Formula; System; Method; Remark; Result
silanol-terminated SiO2 (α-cristobalite, (101) face) with 4.9 single ≡Si–OH sites per nm²; "O atom (in CH5O3Si; bonded to 2 O) of the adsorbed product of the step O-SiH2Me* + O3 → O-SiHMe(OOOH)* (earlier: SiH3Me binds at O-H and loses H as H2), coverage = 0.61/nm2"; r²SCAN ΔSCF on r²SCAN+rVV10 geometries; "its lab check passed, but had no case like this; the product may have lower forms; less sure, as electrons probably drifted into a level that the hole pulls down"; "BE(O 1s) relative to E_vac of the surface prior to adsorption (single-line experimental calibration) 540.81 eV; O 1s core-level shift with respect to the substrate line 2.84 eV; O 1s final-state shift vs. the substrate line -0.18 eV"
hydroxylated wurtzite ZnO(0001), with 5.6 bridging OH per nm²; "surface O atom (bonded to Zn, and to Ti of the adsorbate; 0.6 Å above the adsorbate-free surface's top heavy atom) beside the adsorbed product of the step O-H* + Ti(OiPr)4 → O-Ti(OiPr)3* + iPrOH, coverage 0.92 per nm²"; PBEsol ΔSCF on r²SCAN+rVV10 geometries; "its lab check passed, but had no case like this; the slab has an unscreened polarization field; the slab's own field lowers the top's lines by roughly 0.2 eV against the substrate's; the product may have lower forms"; "BE(O 1s) relative to E_vac of the surface prior to adsorption (single-line experimental calibration) 532.79 eV; O 1s core-level shift with respect to the substrate line -0.73 eV"
Mo(110)/monoclinic HfO2(010)/Mo(110) stack; "O atom (bonded to 2 Hf at 2.08 to 2.10 Å and 2 Mo at 2.15 to 2.23 Å; 2.9 Å from the defect's centre; 1.8 Å into the monoclinic HfO2(010) from the electrode's outer plane) at N on O's site (1.4 Å outside the electrode's outer plane) in a stack"; LAK ΔSCF on r²SCAN geometries; "atoms' shifts narrowly missed their lab check; one small model of the interface; the oxide's binding energies are probably too high"; O 1s core-electron binding energy (CEBE) from the Fermi level, with one-line calibration to experiment 530.71 eV
adsorbate-free Cu (111) facet; "O atom (bonded to C; one of 3 alike) of intact adsorbed Co(CO)3(NO), coverage = 1.14/nm2"; PBEsol ΔSCF on r²SCAN+rVV10 geometries; its lab check passed, but had no case like this; E_B(O 1s) (E_F = 0, calibrated to one experimental line) 532.39 eV
amorphous HfO2 surface at a coverage of 6.7 OH per nm²; "surface O atom (bonded to H and Hf, and to Ti of the adsorbate; level with the adsorbate-free surface's top heavy atom; one of 2 alike) beside intact adsorbed TiI4, coverage = 0.84/nm2"; r²SCAN ΔSCF on r²SCAN+rVV10 geometries; "its lab check passed, but had no case like this; one small patch, and a learned potential made the glass"; "BE(O 1s) relative to E_vac of the surface prior to adsorption (single-line experimental calibration) 536.21 eV; O 1s core-level shift with respect to the substrate line 1.86 eV; initial-state contribution to the O 1s core-level shift relative to the substrate peak 1.19 eV; O 1s final-state shift vs. the substrate line 0.67 eV"
clean InP(110) surface; "O atom (bonded to Ru, and to In of the surface; one of 2 alike) of intact adsorbed RuO4, coverage = 0.68/nm2"; HSE06 ΔSCF on r²SCAN+rVV10 geometries; "its lab check passed, but had no case like this; partly dissociated, with a bond stretched by over 18%; at best metastable, as a reacted form is lower; less sure, as electrons probably drifted into a level that the hole pulls down"; BE(O 1s) relative to E_vac of the surface prior to adsorption (single-line experimental calibration) 534.90 eV
amorphous Ta2O5 surface at a coverage of 4.7 OH per nm²; "surface O atom (bonded to H and Ta, and to Al of the adsorbate; 2.2 Å below the adsorbate-free surface's top heavy atom) beside the adsorbed product of the step O-H* + AlEt3 → O-AlEt2* + C2H6, coverage = 0.79/nm2"; r²SCAN ΔSCF on r²SCAN+rVV10 geometries; "its lab check passed, but had no case like this; one small patch, and a learned potential made the glass; the surface is metastable, as it has a lower form; the product may have lower forms"; "BE(O 1s) relative to E_vac of the surface prior to adsorption (single-line experimental calibration) 536.57 eV; O 1s core-level shift with respect to the substrate line 1.34 eV; initial-state contribution to the O 1s core-level shift relative to the substrate peak 0.06 eV; O 1s final-state shift vs. the substrate line 1.28 eV"
clean AlN(10-10) surface; O atom (bonded to C, and to Al of the surface) of intact adsorbed hexafluoroacetylacetone (enol), coverage = 1.08/nm2; HSE06 ΔSCF on r²SCAN+rVV10 geometries; "its lab check passed, but had no case like this; at best metastable, as a reacted form is lower"; BE(O 1s) relative to E_vac of the surface prior to adsorption (single-line experimental calibration) 536.71 eV